Calculated properties

Within PBEsol, polar orthorhombic Hf$_{0.5}$Zr$_{0.5}$O$_2$ (space group 29) with cation-site Ba at 3.12% and compensating O vacancies on 1.56% of the O sublattice (biaxially strained (-3%) (111) film, one Zr$_{16}$Hf$_{15}$BaO$_{63}$ special quasi-random supercell, monodomain state, direction 1 the long axis and direction 3 the polar axis, with P measured from fluorite) (remark: not checked against measurements) is found to have an effective thin-film piezoelectric coefficient d$_{33}$,f (substrate-clamped, along the surface normal) of -5.06 pm/V.